{"compound": "Ca₂PtO₄", "space_group": "Pbam, No. 55", "system": "(101) facet", "method": "r2SCAN", "surface energy γ [J/m^2]": 1.6}
{"compound": "C36 MgNi2", "space_group": "P63/mmc", "system": "wavelength: 1000, thickness: 10", "method": "r2SCAN+rVV10, from the optical spectrum", "Drude plasma frequency [eV]": 3.48}